Simulation summary

HfTiWAl₂Ga (Cm), SL with (m, n) = (1, 1) / r²SCAN / density of states within about 0.4 eV of the Fermi level: 0.586 states/eV per atom